Simulation summary

At the r2SCAN meta-GGA level, a (010) slab of triclinic Mg$_2$Ta$_2$O$_7$ [P$\bar{1}$] (10.3 Å thick) shows a calculated smallest direct gap of 4.678 eV. According to r2SCAN meta-GGA, triclinic PbSnS$_2$ [P$\bar{1}$] has a lattice constant a of 4.165 Å, a lattice constant b of 7.203 Å and a lattice constant c of 7.248 Å. According to RPA@r2SCAN, TaV3Mn2Os2 [I4mm] has an energy of mixing from Ta2MnOs and V2MnOs in the P4/mmm structure of 16.66 meV/atom. According to GGA-PBEsol, the (001) surface of YCo2In [Pmma] (21.2 Å film) has a net magnetic moment of 0.5 μB per atom. At the HSE06 hybrid DFT level, the neutral N$_{\mathrm{C}}$ defect in trigonal Hf$_4$Ti$_2$CN$_5$ [P3m1] (supercell size: 48 atoms, reference: pure elements) (remark: doubtful: it includes the strain energy of another functional's geometry) shows a formation energy of -1.4 eV. At the r2SCAN meta-GGA level, a neutral Rh-on-Mo antisite (site 2 of 3) in Nb6Mo5Rh [C2/m] (24-atom cell) shows a mean outward shift of the defect site's first shell of neighbours of 0.019 Å and a largest shift of a host atom of 0.028 Å. According to r2SCAN+rVV10, a (11$\bar{2}$0) slab of ilmenite nickel titanate [R$\bar{3}$] (10.0 Å thick) (remark: not the ground state; doubtful: it includes the strain energy of another functional's geometry) has a surface energy of 1.8 J/m². According to HSE06 hybrid DFT, an isolated sheet of plumboselite (Pb$_3$SeO$_5$) (2L) has a calculated band gap of 3.9 eV.